TaWS5 (C2/c) (at 1.5 GPa) was studied in PET-OMat-S (machine-learned potential), where its volume per atom equals 21.5 A^3/atom.
Within PBEsol, KBrI6 (C2/m) is found to have a mh* (harmonic average over directions) of 1.587 m_e.
Ca2AuO2I (R-3m) was studied in PBEsol, where its 50th-percentile optical transition energy equals 6.288 eV.
Within r²SCAN, Pd4Cu2InGa (I4/mmm) is found to have a calculated density of 10.49 g/cm³, an average nearest-neighbor distance ⟨dNN⟩ of 2.700 Å, a lattice constant a of 5.696 Å, a c lattice constant of 7.197 Å and an average Pd-site bond length (12 nearest neighbors) of 2.750 Å.
VNb2WSe8 (Pmm2) was studied in OFR2, where its average DOS within approximately ±0.4 eV of the Fermi level equals 0.397 states/eV per atom and its maximum local spin moment equals 1.251 μB.
MoCr4Al (F-43m) (+1.5% uniaxial strain along [110], other dimensions held) was studied in MS1, where its average DOS within approximately ±0.2 eV of the Fermi level equals 0.525 states/eV per atom, its strain energy per atom equals 3.225 meV atom⁻¹ and its σ (uniaxial, tension positive) equals 5.477 GPa.
Experiment gives Kr (solid, Fm-3m) a bulk modulus of 3.34 GPa (4 K, piston-cylinder compression). Kr (P63/mmc) was studied in PET-OMat-S+D3(BJ) (machine-learned potential), where its B0 equals 4 GPa.
Within TASK, Sn3Si6C (Imm2) is found to have an average DOS within approximately ±0.2 eV of the Fermi level of 0.120 states/eV per atom.
C5FeSe5 (C2/c) was studied in r2SCAN+rVV10, where its electron band mass equals 3.08 m_e.
CrTl (Fd-3m) was studied in r2SCAN+SOC, where its total magnetic moment per atom equals 0.00 μB/atom.
Within PBEsol, Cs2LuScTe4 (R-3m) is found to have a volume per atom of 35.5 A^3/atom.
Within PET-OMat-S (machine-learned potential), Ni4Au3 (I4/mmm) is found to have a volume per atom of 13.8 A^3/atom.
Al5N2As2Sb (R3m) was studied in HSE06 (remark: doubtful: it includes the strain energy of another functional's geometry), where its enthalpy of formation equals -0.38 eV per atom.
Mn4FeGa (C2/m) was studied in PET-OMat-S (machine-learned potential), where its volume per atom equals 12.0 A^3/atom.
Within rVV10, C10H24Cu2N4O8 (P-1) (pressure: 1 GPa) (remark: not the ground state; doubtful: the run may have ended in a false, metastable or unconverged electronic or spin state; without LO-TO splitting) is found to have an ω_max(Γ) of 3207 1/cm.
Within TASK, Mg2LaBiO6 (R3) (R3 ordered phase, 100% dissimilar pairs) is found to have a calculated band-gap energy of 2.55 eV.
Ga4Al2PSb5 (P3m1) was studied in HSEsol, where its calculated band-gap energy equals 0.40 eV.
Within HSE06, InAl4N4As (I-4) is found to have a volume per atom of 13.2 A^3/atom.
Within HSE06+D3(BJ), HfNbPtS6 (P3m1) (under biaxial strain of -4.5% in the (0001) plane) is found to have a calculated band-gap energy of 0.00 eV.
Measurements on unstrained MnTe2 (pyrite, Pa-3) find an ordered moment of 5 μB (for Mn). Within rev-vdW-DF2, MnTe2 (Cmce) (under biaxial strain of -1.6% in the (001) plane) is found to have an average DOS within approximately ±0.2 eV of the Fermi level of 0.706 states/eV per atom, a DOS spin polarization near EF of -21.40 %, a maximum local spin moment of 2.775 μB, an E_MCA (positive: easy axis, negative: easy plane) of 0.480 meV atom⁻¹, a MCA energy density (+ easy axis, − easy plane) of 3.037 MJ/m³ and an orbital moment m_orb of the most strongly magnetic element of 0.068 μB.
Hf2Ti2SnS10 (C2/m) (pressure: 4 GPa) was studied in r2SCAN+D3(BJ), where its lattice constant a equals 21.34 Å, its b lattice parameter equals 3.496 Å, its c lattice constant equals 8.183 Å, its calculated density equals 5.072 g/cm³, its average nearest-neighbor distance ⟨dNN⟩ equals 2.442 Å and its minimum first-shell distance around Sn equals 2.506 Å.
Within r2SCAN-L, Sc3Co2Zn (P4/mmm) (remark: not the ground state; doubtful) is found to have an enthalpy of formation of -0.35 eV per atom.
Within PBEsol, Ca2Sn4Se3S3 (P2/m) is found to have an enthalpy of formation of -0.96 eV per atom.
Pb3Sn3S4Se2 (P3m1) (-3% uniaxial strain along [11-20]) was studied in r²SCAN (remark: doubtful: the cells may differ in a second way, such as a distortion that only some of them made, so their differences needn't come from the stated change), where its calculated band-gap energy equals 0.16 eV.
Within HSE06+D3(BJ), Hf3TiSe5Te3 (P3m1) (+2.4% [1-100] uniaxial strain) is found to have an average DOS within approximately ±0.4 eV of the Fermi level of 0.194 states/eV per atom.
Within PBEsol, CdHg4Se2Te3 (I-4m2) is found to have an elastic stiffness c44 of 19.54 GPa, a VRH Poisson's ratio of 0.361, an aggregate compressional wave velocity VP of 2.910 km/s, a polycrystalline transverse sound velocity of 1.356 km/s and a Debye temperature from elastic constants of 142.8 K.
Within r²SCAN, RhLiZnGa (Pm) (+0.75% [001] uniaxial strain) (remark: doubtful: the cell may not be fully relaxed) is found to have a largest Rh–ligand distance in the first coordination shell of 3.255 Å.
Mg3LaZr2 (P4/mmm) was studied in PBEsol, where its elastic stiffness c44 equals 47.33 GPa, its VRH Poisson's ratio equals 0.297, its aggregate compressional wave velocity VP equals 4.402 km/s, its polycrystalline transverse sound velocity equals 2.364 km/s and its Debye temperature from elastic constants equals 274.2 K.
Ti2MnIr2PdAl2 (P-4m2) was studied in RPA@r2SCAN, where its enthalpy of formation equals -0.86 eV per atom.
Within LDA (VWN), NiCo5Ge3 (P63/mcm) is found to have an average DOS within approximately ±0.4 eV of the Fermi level of 1.078 states/eV per atom.
Within GFN1-xTB (tight binding), SnPb7Se4Te4 (Pm) (-2.4% biaxial strain in the (010) plane) is found to have a volume per atom of 26.6 A^3/atom.
In3GaAl3P7 (R3m) was studied in GW (G0W0@PBEsol), where its calculated lowest direct bandgap equals 1.894 eV.